{"compound": "anatase (TiO2)", "system": "vanadium atom occupying a Ti lattice site, charge -1, spin 1, about C2v symmetry, nucleus: O with 2 Ti at 1.88 to 1.89 Å and 1 V at 2.07 Å, 2.07 Å from the atom with the most spin", "method": "r2SCAN on HSE06 geometries", "¹⁷O quadrupole coupling constant [MHz]": 1.46, "Voronoi spin population of the atom [electrons]": 0.011}
{"compound": "rutile SnO2", "space_group": "P42/mnm", "system": "Nb on Sn's site next to a vacancy of Sn, charge -2, spin 1/2, about C1 symmetry, nucleus: O with 2 Sn at 2.06 to 2.10 Å, with the most spin", "method": "r2SCAN on HSE06 geometries", "¹⁷O quadrupole coupling constant [MHz]": -12.8, "Voronoi spin population of the atom [electrons]": 0.841}
{"compound": "argutite (GeO2)", "system": "Hg atom occupying a Ge lattice site, charge -1, spin 1/2, about D2h symmetry, nucleus: O with 3 Ge at 1.87 to 1.90 Å, 4.46 Å from the atom with the most spin, mean of 8 alike", "method": "r2SCAN on HSE06 geometries", "¹⁷O quadrupole coupling constant [MHz]": 7.86, "Voronoi spin population of the atom [electrons]": 0.009}
{"compound": "monoclinic HfO2", "space_group": "P21/c", "system": "Nb on Hf's site next to Sc on Hf's site, charge +1, spin 1/2, about C1 symmetry, nucleus: O with 3 Hf at 2.03 to 2.16 Å, 2.83 Å from the atom with the most spin", "method": "r2SCAN on HSE06 geometries", "¹⁷O quadrupole coupling constant [MHz]": -1.11, "Voronoi spin population of the atom [electrons]": 0.053}
{"compound": "MgO", "space_group": "Fm-3m", "system": "Sc on Mg's site next to Sc on Mg's site, charge 0, spin 1, about D2h symmetry, nucleus: O with 5 Mg at 2.07 to 2.12 Å and 1 Sc at 2.25 Å, 2.25 Å from the atom with the most spin, mean of 4 alike", "method": "DFT-HSE06", "remark": "the sign means little, as η is near 1", "¹⁷O quadrupole coupling constant [MHz]": 0.26, "η": 0.99}
{"compound": "HfZrO4", "space_group": "Pc", "system": "W atom occupying a Hf lattice site, polar orthorhombic phase, Hf and Zr in alternate (001) planes, charge -2, spin 1, about C1 symmetry, nucleus: O with 1 Hf at 2.10 Å, 1 W at 2.10 Å and 2 Zr at 2.14 to 2.20 Å, 2.1 Å from the atom with the most spin", "method": "r2SCAN on HSE06 geometries", "remark": "this charge is never the stable one", "¹⁷O quadrupole coupling constant [MHz]": -1.37, "Voronoi spin population of the atom [electrons]": 0.052}
{"compound": "cubic Y2O3", "space_group": "Ia-3", "system": "Co atom occupying an Y lattice site, charge -2, spin 1, on the Y site with 6 O at a mean 2.28 Å, about C1 symmetry, nucleus: O with 1 Co at 2.09 Å and 3 Y at 2.22 to 2.29 Å, 2.09 Å from the atom with the most spin", "method": "r2SCAN on HSE06 geometries", "¹⁷O quadrupole coupling constant [MHz]": -2.16, "Voronoi spin population of the atom [electrons]": 0.023}
{"compound": "sapphire (Al2O3)", "system": "Cd atom occupying an Al lattice site, charge 0, spin 1/2, about C1 symmetry, nucleus: O with 3 Al at 1.82 to 1.95 Å and 1 Cd at 2.23 Å, 2.67 Å from the atom with the most spin", "method": "r2SCAN on HSE06 geometries", "remark": "the sign means little, as η is near 1", "¹⁷O quadrupole coupling constant [MHz]": 1.62}
{"compound": "β-Ga2O3", "space_group": "C2/m", "system": "Be on Ga's site next to C on O's site, charge 0, spin 1/2, on the Ga site with 4 O at a mean 1.84 Å and the O site with 3 Ga at a mean 1.87 Å, about C1 symmetry, nucleus: O with 1 C at 1.47 Å and 3 Ga at 1.99 to 2.23 Å, 1.47 Å from the atom with the most spin", "method": "r2SCAN on HSE06 geometries", "remark": "this charge is never the stable one", "¹⁷O quadrupole coupling constant [MHz]": -6.63, "Voronoi spin population of the atom [electrons]": 0.052}
{"compound": "alpha-quartz SiO2", "space_group": "P3221", "system": "Mg on Si's site next to interstitial Cu, charge +2, spin 3/2, about C1 symmetry, nucleus: O with 2 Si at 1.60 to 1.63 Å, 5.28 Å from the atom with the most spin", "method": "r2SCAN on HSE06 geometries", "¹⁷O quadrupole coupling constant [MHz]": -4.06, "Voronoi spin population of the atom [electrons]": 0.113}
{"compound": "baddeleyite (ZrO2)", "system": "complex formed by a Ge atom occupying a Zr lattice site and a Hf atom occupying a Zr lattice site, charge -1, spin 1/2, about C1 symmetry, nucleus: O with 3 Zr at 2.08 to 2.19 Å, 2.57 Å from the atom with the most spin", "method": "r2SCAN on HSE06 geometries", "remark": "this charge is never the stable one", "¹⁷O quadrupole coupling constant [MHz]": -1.22, "Voronoi spin population of the atom [electrons]": 0.041}
{"compound": "ZrSiO4", "space_group": "I41/amd", "system": "N on O's site next to a vacancy of O, charge +2, spin 1/2, about Cs symmetry, nucleus: O with 1 Si at 1.63 Å and 2 Zr at 2.15 to 2.21 Å, 2.97 Å from the atom with the most spin, mean of 2 alike", "method": "DD-PBE0 on HSE06 geometries", "remark": "the sign means little, as η is near 1", "¹⁷O quadrupole coupling constant [MHz]": -2.62}
{"compound": "antiferrodistortive SrTiO3", "system": "complex formed by an Al atom occupying a Ti lattice site and H in an interstitial position, charge +1, spin 1/2, about C1 symmetry, nucleus: O with 1 Al at 1.89 Å, 1 Ti at 2.17 Å and 2 Sr at 2.67 to 2.81 Å, with the most spin", "method": "r2SCAN on HSE06 geometries", "remark": "some of the distortion may be the host's own", "¹⁷O quadrupole coupling constant [MHz]": -7.75, "Voronoi spin population of the atom [electrons]": 0.464}
{"compound": "zircon-type HfSiO4", "system": "complex formed by a F atom occupying an O lattice site and a P atom occupying a Si lattice site, charge +1, spin 1/2, about Cs symmetry, nucleus: O with 1 P at 1.54 Å and 2 Hf at 2.26 Å, 1.54 Å from the atom with the most spin", "method": "r2SCAN on HSE06 geometries", "remark": "this charge is never the stable one", "¹⁷O quadrupole coupling constant [MHz]": -5.12, "Voronoi spin population of the atom [electrons]": 0.083}